Calculated properties

1. α-quartz SiO2, Ir interstitial, net spin 1 μB at charge 0 and 0 μB at charge -1: HSE06 configuration-coordinate difference ΔQ between the q = 0 and q = -1 equilibrium geometries 6.21 amu^½ Å, maximum ionic displacement between the 0 and -1 charge states 0.35 Å
2. two-dimensional GeSe monolayer with the SnS-type lattice, in a form with no polar shift, on its own relaxed lattice: LDA (remark: not checked against measurements) total energy minus that of the polar form 17.48 meV per 4-atom cell
3. gas-phase dissociative electron attachment e⁻ + Nb(NMe2)2 → Nb(NMe2) + NMe2⁻: B2GP-PLYP-D3(BJ)//ωB97X-D3(BJ) (remark: not checked against measurements) reaction threshold energy from thermochemistry at 0 K 3.24 eV
4. otherwise H-covered 4H-SiC(000-1), reaction SiH3* + H* → SiH2* + H2(g) (elimination from an adsorbed fragment; the group's H leaves with the other site's H) at two neighbouring top atoms (C-SiH3 and C-H), 0.98 nm² cell: rev-vdW-DF2//r²SCAN+rVV10 (remark: not checked against measurements) barrier height ΔE‡ 3.57 eV, reverse barrier height measured from the adsorbed product state 1.80 eV
5. clean W(110), reaction [C5H14NSi]* + SiH2(NEt2)2 → NEt2* + [C5H14NSi]SiH2(NEt2)* (SiH2(NEt2)2 = bis(diethylamino)silane) at a full inhibitor layer of (dimethylamino)trimethylsilane (bound by SiMe3(NMe2) → SiC5H14N* + ½ H2; 2.0 per nm²), 1.48 nm² cell, gas at 10 Pa: transition-state theory on optB88-vdW//r²SCAN+rVV10 (remark: not checked against measurements; from a constrained structure, not a true saddle; with estimated vibrations) log10 of the surface reaction rate constant relative to the adsorbed state, k in s⁻¹, T = 250 °C -27.2
6. InGaZnO4 in P2/m, Re-for-Ga substitution, Ga and Zn ordered in rows, charge +3, spin 1/2, about Cs symmetry, nucleus: O with 1 Re at 1.79 Å, 1 Ga at 2.07 Å and 1 Zn at 2.22 Å, 1.79 Å from the atom with the most spin, mean of 2 alike: PBEsol on HSE06 geometries isotropic part of the ¹⁷O hyperfine tensor -2.41 MHz, A_dip(¹⁷O) (A∥ = A_iso + 2A_dip) -5.41 MHz, ¹⁷O quadrupole coupling constant 3.08 MHz, spin-up minus spin-down electron count in the atom's Voronoi cell 0.032 electrons
7. one Mo adatom on the Ru(0001) surface biaxially compressed by 1.5%: r²SCAN+rVV10 d_min(adatom–Ru) at the saddle point of the lowest-energy hopping path 2.26 Å, zTS − z_top(clean) for the lowest-barrier hop 1.80 Å, Bader charge at the saddle point for the most favorable hop 0.51 e, magnitude of the adatom's Hirshfeld spin moment at the transition state of the lowest-barrier hop 0.00 μB
8. an O vacancy in a stack of amorphous Al2O3 between Mo(110) electrodes, 5.7 Å from the electrode's outer plane at interface 2, in the amorphous Al2O3, at a site bonded to 2 Al, 8.9×10¹³ per cm²: LAK (remark: one site in one model; includes a wider rearrangement of the stack; not checked against measurements) formation energy with the electron reservoir at the electrode Fermi level and O2 molecules as the atomic reservoir 5.82 eV, gettering energy of this site's O into interior interstitial sites of the electrode (negative = favorable) 5.14 eV, energy to move O from this site to the nearer interface (negative if favorable) 1.99 eV
9. atomic H adsorbed on Al/Ni-terminated NiAl(110) precovered with 5.3 CH3 per nm², 0.94 nm² cell: r²SCAN+rVV10//rev-vdW-DF2 (remark: the same calculation in rev-vdW-DF2 missed its lab check on clean surfaces) formation energy E_f with respect to gaseous H2 -0.47 eV, E_ads − E_ads(clean surface), positive if weaker -0.02 eV
10. SrZnSb2 in Pnma, r2SCAN structure, axes b < c < a: r²SCAN + SOC + Boltzmann transport with a constant mean free path (remark: not checked against measurements; without dispersion, so weakly bound layers or chains may lie too far apart; its Fermi surface is small, so slight doping could change this greatly) transverse orbital magnetoresistance Δρ/ρ at Bλ = 100 T nm (averaged over three axes) 7.9 %, transverse orbital magnetoresistance Δρ/ρ at Bλ = 1000 T nm (averaged over three axes) 250 %, ordinary (orbital) longitudinal magnetoresistance averaged over three axes at a field–mean-free-path product of 100 T nm 1.9 %, ordinary (orbital) longitudinal magnetoresistance averaged over three axes at a field–mean-free-path product of 1000 T nm 21 %
11. a free-standing (100) film of 6 cation layers cut from polar orthorhombic (Pca21) HfO2, polar axis c, with 2 × (O replaced by NH) on each face per 25 Å² cell: HSE06 on r²SCAN+rVV10 geometries (remark: not checked against measurements; sensitive to the arrangement of H; the k-mesh can miss a band edge) average ionization potential of the two surfaces 5.95 eV, E_vac − E_CBM averaged over both faces 1.60 eV, calculated bandgap (counting any surface states) 4.34 eV
12. amorphous In-Zn mixed oxide with a molar In-to-Zn ratio of 1:1, O atom (neighbours Zn at 1.93 Å (which has 4 O), Zn at 1.99 Å (4 O), In at 2.10 Å (6 O), In at 2.24 Å (6 O)), defect-free, quenched sample 4, 1 eV broadening, energy scale calibrated to ZnO's measured peak: LAK with a full core hole on r²SCAN geometries (remark: such values missed their lab check; a learned potential made the glass) E_onset (O K-edge, σ = 0.25 Mb) 531.81 eV, O K-edge XAS centroid (528–548 eV) 538.65 eV, energy of the 1st of 2 peaks in the oxygen K-edge X-ray absorption spectrum 534.4 eV, absorption peak position E_peak at the O K edge (peak 2 of 2) 539.1 eV
13. the gas-phase dissociative ionization e⁻ + Ti(NH2)4 → Ti(NH2)3⁺ + NH2 + 2 e⁻: r²SCAN-D4//ωB97X-D3(BJ) (remark: not checked against measurements) reaction threshold energy from thermochemistry at 0 K 9.84 eV
14. Br/Ge(100)-(2×1) with Br-Ge-Ge-Br dimers, etch step (*Ge)2GeBr2 → the surface without it + GeBr2(g) (GeBr2 leaving; once the site has reacted with 1 Br2), 1.28 nm² cell: r²SCAN+rVV10 (remark: includes the strain of a crowded layer) zero-point correction to the reaction energy (to the separated products) -0.06 eV
15. D8m Mo5Si3, (110) top surface, current in that plane and perpendicular to [001], single crystal with fully diffuse surfaces: r²SCAN + a Boltzmann size-effect model (remark: not checked against measurements; its bulk resistivity comes from a calculation that missed its lab check) resistivity of a 5 nm wide square wire at 295 K 61.0 μΩ cm, resistivity of a 10 nm wide square wire at 295 K 50.0 μΩ cm, resistivity of a 20 nm wide square wire at 295 K 44.6 μΩ cm
16. shorted metal-ferroelectric-metal structure of Pca2_1 Hf0.5Zr0.5O2(001) with Pt(111) as top and bottom electrodes, 8 cation planes thick, ordered alloy, fcc Pt strained to fit the film, abrupt single-domain model, polarization counted from cubic fluorite: r²SCAN+rVV10 (remark: not checked against measurements; the electrode is strained by up to 5.7%; an electrode reconstructed) out-of-plane polarization change ΔPz from cubic fluorite to the film-center structure at zero field 58.5 μC cm⁻², displacement field D in the middle of the film 58.8 μC cm⁻², out-of-plane strain at the film centre with respect to bulk constrained to the same in-plane lattice -0.3 %
17. bare anatase TiO2(101) slab, ordered monolayer of the phosphonic acid C2H7O3P (R-PO(OH)2 → RPO3H* + H*, R = ethyl, H* on a surface anion): BEEF-vdW on rev-vdW-DF2 geometries (remark: this kind of calculation missed its lab check; at one density or more, protons moved, so the layer isn't quite the equation's product) surface coverage that minimizes the energy per molecule (out of 2.58, 3.45 and 5.17) 3.45 molecules/nm²
18. hydrogenated amorphous silicon nitride (SiN:H) with 20% H (modelled as Si44N62H26), one He atom, at one cell's bottleneck, in a ring of 6 Si and 6 N atoms, centred 1.3 Å from the nearest atom of the undisturbed glass, closest contact He to H 1.67 Å, at the transition state: r²SCAN+rVV10 (remark: the glass is a bond-switching model) net charge on the He atom by Bader partitioning -0.05 e, maximum atomic displacement of the glass 0.41 Å, glass strain energy 0.23 eV
19. lone manganese atom on a free-standing one-layer GaS membrane with one missing S atom in the top face: HSE06+rVV10 on r²SCAN+rVV10 geometries (remark: not checked against measurements; a trap on the path costs more to leave; from below, a trap on the path costs more to leave; leaving the opening costs more) permeation barrier through the sheet from the upper side, relative to the adsorption site where the atom lands 1.90 eV, through-sheet diffusion barrier from below, starting at the landing site 1.18 eV
20. vacancy–substitutional complex V_Se–W_Mo in a freestanding 2H-MoSe2 sheet: dielectric-dependent range-separated hybrid r²SCAN most stable charge state for EF at midgap 0.00 e, stable charge state, max. 0.00 e, lowest accessible stable charge state q -1 e
21. Si(100)-2×1:H, with a single H on every dimer atom, full inhibitor layer of acetylacetone (enol) (bound by Hacac + H* → C5H7O2* + H2), 1.18 nm² cell, 3.4 molecules per nm²: r²SCAN+rVV10 (remark: this layer may not form) mean d(O-Si) of the bonds to the surface 1.76 Å, mean Bader charge summed over the atoms of a molecule's largest adsorbed fragment -0.91 e, inhibitor-induced change in the dipole moment of the cell, relative to the uninhibited surface, positive if its positive end points away from the surface 0.92 e Å
22. fluorinated α-Al2O3(0001), with 15.3 bridging F per nm², etch step *AlF3 + HF(g) → *AlF3-F + H (on 1 O) (HF splitting its H-F bond), 1.37 nm² cell: rev-vdW-DF2//r²SCAN+rVV10 (remark: not checked against measurements) energy of adsorption before reaction (negative = favourable) -0.13 eV
23. interstitial Mo in fluorinated silica glass (SiOF) containing 7% F, charge +1, mean over cells' lowest sites: r²SCAN (remark: the glass is a bond-switching model) Bader effective charge of Mo, positive for electron loss 0.90 e, total spin moment M_tot 5 μB
24. gas-phase ligand exchange Cu(iPr-amd) + SiH3N(CH3)2 → Cu(N(CH3)2) + SiH3N(C(CH3)(NCH(CH3)2))(CH(CH3)2), iPr-amd: N,N'-diisopropylacetamidinate: transition-state theory with Eckart tunneling on ωB97M-V//ωB97X-D3(BJ) (remark: not checked against measurements; in ωB97M-V at 300 °C it's limited by the products' separation, so only an upper bound; overstated, as the saddle lies below the reactants) common logarithm of the limiting high-pressure reaction probability per collision at 100 °C -12.3, common logarithm of the limiting high-pressure reaction probability per collision at 200 °C -9.8, common logarithm of the limiting high-pressure reaction probability per collision at 300 °C -8.1, common logarithm of the limiting high-pressure reaction probability per collision at 400 °C -7.0
25. wurtzite AlN alloyed with Li and Ta at 16.7% and 16.7% of the cation sites, respectively, stress-free, one quasi-random Al32Li8Ta8N48 cell, single domain: r²SCAN+rVV10 (remark: not checked against measurements) C11 285 GPa, C12 138 GPa, C13 112 GPa, C33 169 GPa, C44 103 GPa
26. gas-phase reaction [InF]2 → 2 InF: a collision-limit estimate on CCSD(T)//PBE0-D3(BJ) (remark: not checked against measurements) log10(k∞,max/s⁻¹) at 200 °C 1.7, log10(k∞,max/s⁻¹) at 300 °C 4.2, log10(k∞,max/s⁻¹) at 400 °C 6.0
27. isolated neutral Ca–Os atom pair, lowest electronic state found, relative to the separate atoms: scalar-relativistic ωB97M-V (remark: not checked against measurements) pair potential V(r) at r = 0.7 Å 644.8 eV, pair potential V(r) at r = 0.8 Å 377.9 eV, pair potential V(r) at r = 0.9 Å 225.1 eV
28. gaseous GeMe(SiH3), name: methyl(silyl)germanium: PBE0-D3(BJ)//ωB97X-D3(BJ) (remark: not checked against measurements) vertical ionization potential 8.14 eV, adiabatic IE 7.61 eV, vertical electron affinity EA_v 1.19 eV, adiabatic electron affinity Eea 1.36 eV, anion VDE 1.43 eV
29. Zr-substituted anatase TiO2 (3 Zr on Ti sites per 8 formula units), one quasi-random cell, stress-free, space group P2, the ideal anatase cell's axes a ≤ b, single domain at 0 K and fixed strain: LDA (remark: the same calculation in r2SCAN+rVV10 missed its lab check) minimum principal static relative permittivity 21.8, principal static dielectric constant ε2 (ε1 ≤ ε2 ≤ ε3) 74.7, largest eigenvalue of the static dielectric tensor 103
30. Al2O3 on the As-terminated In0.5Ga0.5As(001) surface, In atom (bonded to 3 As at 2.55 to 2.56 Å; 4.2 Å from the defect's centre; 5.7 Å into the In0.5Ga0.5As from the interface) at O on As's site with added H (charge +2; 3.0 Å into the In0.5Ga0.5As from the interface) in a stack: PBEsol ΔSCF on HSE06 geometries (remark: atoms' shifts narrowly missed their lab check; one small model of the interface; the alloy is an ordered stand-in) XPS binding-energy shift of In 3d from the same atom's defect-free value 0.65 eV, contribution of initial-state effects to the indium 3d XPS shift compared with the same atom without the defect 0.72 eV, final-state (screening) contribution to the In 3d binding energy shift relative to the same atom in the defect-free structure -0.07 eV
31. EtSH adsorbed on bare Mo(110), coverage 0.89 per nm², intact: r²SCAN+rVV10 (remark: at best metastable, as a reacted form is lower in r2SCAN+rVV10) deformation energy of the surface 0.10 eV, adsorbate preparation energy 0.03 eV, interaction energy between the deformed adsorbate and the deformed surface -2.05 eV, ΔEc,nl on adsorption (nonlocal dispersion term) -0.38 eV
32. rock-salt ZrN in Fm-3m, r2SCAN structure: HSE06 G/A (ballistic) across (001) 1.05 ×10¹⁵ S/m², G/A (ballistic) across (110) 1.13 ×10¹⁵ S/m², G/A (ballistic) across (111) 1.16 ×10¹⁵ S/m²